Relaxed structures from a DFT study of the reaction SiCl4* → SiCl3* + Cl* on Ni-terminated δ-Ni2Si(100) (axes b < a < c) precovered with 2.9 CH2CHCH2 per nm²

They can include metastable forms and reference structures, such as a clean host or a free molecule. Learned potentials proposed many of the starting structures, and made any amorphous part.

A slab (C9H15Ni48Si24), relaxed in rev-vdW-DF2 with the first 32 atoms held:
96
Lattice="10.2355 0 0 -0.551 10.2207 0 0 0 25" pbc="T T F"
Ni 0.311 1.679 6
Ni 7.85 4.234 6
Ni 5.154 6.789 6
Ni 2.457 9.344 6
Ni 4.737 0.949 6.646
Ni 2.041 3.504 6.646
Ni 9.58 6.059 6.646
Ni 6.883 8.614 6.646
Si 9.008 0.055 6.872
Si 6.311 2.61 6.872
Si 3.615 5.165 6.872
Si 0.918 7.72 6.872
Si 2.542 1.332 7.232
Si -0.155 3.887 7.232
Si 7.384 6.443 7.232
Si 4.687 8.998 7.232
Ni 8.507 2.226 7.459
Ni 5.81 4.782 7.459
Ni 3.114 7.337 7.459
Ni 0.417 9.892 7.459
Ni 6.777 0.401 8.104
Ni 4.081 2.956 8.104
Ni 1.384 5.511 8.104
Ni 8.923 8.067 8.104
Ni 0.762 2.154 8.508
Ni 8.3 4.709 8.508
Ni 5.604 7.264 8.508
Ni 2.907 9.819 8.508
Ni 9.268 0.329 9.154
Ni 6.571 2.884 9.154
Ni 3.874 5.439 9.154
Ni 1.178 7.994 9.154
Si 4.989 1.217 9.33
Si 2.301 3.762 9.336
Si 7.139 8.88 9.328
Si 9.825 6.336 9.354
Si 3.35 7.592 9.745
Si 8.751 2.483 9.784
Si 6.049 5.024 9.759
Si 0.644 10.137 9.767
Ni 0.106 4.164 9.92
Ni 4.928 9.254 9.906
Ni 2.768 1.564 9.963
Ni 7.606 6.683 9.967
Ni 7.201 0.848 10.521
Ni 4.494 3.343 10.543
Ni 1.832 6.003 10.628
Ni 9.294 8.492 10.556
Ni 0.378 1.782 11.044
Ni 7.956 4.303 11.045
Ni 5.152 6.87 11.027
Ni 2.527 9.344 11.039
Ni 4.699 0.949 11.572
Ni 2.057 3.487 11.582
Ni 9.565 6.07 11.607
Ni 6.885 8.594 11.567
Si 3.598 5.141 11.99
Ni 5.82 4.759 12.07
Si 0.893 7.692 12.08
Ni 0.388 9.892 12.085
Si 8.947 0.019 12.224
Ni 8.515 2.23 12.233
Si 6.286 2.547 12.19
Si 4.689 9.01 12.23
Si -0.118 3.917 12.267
Si 2.535 1.307 12.375
Si 7.337 6.457 12.361
Ni 3.121 7.339 12.512
Ni 6.759 0.389 12.858
Ni 4.144 3.051 12.951
Ni 1.407 5.519 13.032
Ni 9 8.12 12.976
C 2.527 1.199 14.343
C 7.082 6.466 14.314
H 6.207 7.1 14.514
C 3.133 7.426 14.526
H 3.123 0.315 14.618
H 1.501 1.109 14.728
C 3.181 2.487 14.719
H 6.941 5.457 14.729
C 8.376 7.084 14.71
H 3.461 5.312 14.822
C 2.678 6.074 14.76
H 4.164 7.629 14.837
H 2.434 8.22 14.821
C 4.545 2.654 14.947
H 2.504 3.314 14.934
H 9.178 6.367 14.877
H 5.204 1.784 15.02
C 8.601 8.429 14.986
C 1.35 5.704 15.052
H 7.764 9.124 15.092
H 0.667 6.506 15.335
H 4.919 3.572 15.406
H 9.542 8.74 15.449
H 1.147 4.736 15.517
